PET-OMat-S (machine-learned potential) predicts that In$_2$Al$_2$NSb$_3$ [#25] has a heat of formation of -0.10 eV per atom.
DFT-PBEsol predicts that the Fe-Au compound FeAu$_8$ [#139] has a heat of formation of 0.07 eV per atom.
r2SCAN+D3(BJ) predicts that the tantalum sulfide TaS$_2$ [#205] has a heat of formation of -0.86 eV per atom. Measurements on TaS2 (phase not stated) find a formation enthalpy of -354 kJ/mol (298.15 K).
DFT-HSE06 gives Co6NiTa2V2 [P3m1] a heat of formation of 0.28 eV per atom.
PET-OMat-S (machine-learned potential) gives the calcium lutetium silicide CaLuSi$_2$ [#38] a heat of formation of -0.60 eV per atom.
DFT-r2SCAN gives the Zr-Rh-Fe compound Zr$_4$RhFe [#97] a heat of formation of -0.28 eV per atom.
DFT-PBEsol predicts that Fe3MnPtNi7 [Pmmm] has a heat of formation of -0.07 eV per atom.
PET-OMat-S (machine-learned potential) predicts that NaLiZnS2 [P3m1] has a heat of formation of -1.09 eV per atom.